crystal; space group; system; theory; remark; formation enthalpy [eV/atom]; experimental value
BaPbSn2O6; Amm2; -; WC; doubtful: it includes the strain energy of another functional's geometry; -1.85; -
Al2PAs; Pmm2; -; PET-OMAD-S (machine-learned potential); -; -0.50; -
CaPbHf2O6; P4/mmm; -; DFT (PBE); doubtful; -2.91; -
Cu2AgF4; Cmmm; -; DFT (PBEsol); doubtful: it includes the strain energy of another functional's geometry; -1.08; -
IrS2; Pnnm; -; DFT (PBE); doubtful: it includes the strain energy of another functional's geometry; -0.31; IrS2 (Pnma): formation enthalpy -33 kcal/mol (298 K)
Sb8Te9; R-3m; -; DFT-LDA; doubtful: it includes the strain energy of another functional's geometry; -0.11; -
Mo3NbO8; P2/m; -; r2SCAN meta-GGA; -; -2.22; -
HfZr3Si4; Pmm2; -; PET-OMAD-S (machine-learned potential); -; -0.62; -
In6N5P; Cm; -; DFT (PBE); doubtful: it includes the strain energy of another functional's geometry; 0.13; -
Hf3WO8; Pmmm; -; DFT (PBEsol); -; -3.06; -
CsBiF4; R-3m; -; DFT-LDA; -; -2.87; -
ZrTiN2; P4/mmm; -; DFT-LDA; -; -2.10; -
PdNiSi2; Pm; -; DFT (PBE); -; -0.47; -
lithium thioindate (LiInS2); P3m1; -; MACE-MPA-0 (machine-learned potential); -; -0.86; -
Sr2RuNbO6; I4/m; -; TPSS; doubtful: it includes the strain energy of another functional's geometry; -2.49; -
chromium(II,III) fluoride (Cr2F5); C2/c; -; DFT-LDA; -; -2.60; -
Sc2Sb2SeTe5; R3m; -; PBE+D3(BJ); -; -0.72; -
Au2In3Sb; R3m; -; PET-OMat-S (machine-learned potential); -; -0.17; -
niobium phosphide (NbP); F-43m; -; PET-MAD-S 1.6 (machine-learned potential); -; -0.18; -
Hf8C3N3; Cm; Cm order with 50% unlike pairs; DFT (PBEsol); -; -1.30; -
Sn3C; P3m1; -; r2SCAN+rVV10; -; 0.56; -
InNiBr3; Pnma; -; DFT (PBE); doubtful: it includes the strain energy of another functional's geometry; -0.54; -
NiAl2; I4/mmm; -; DFT (PBE); doubtful: it includes the strain energy of another functional's geometry; -0.38; -
Ga2InAs2Sb; Cm; -; DFT (PBE); -; -0.24; -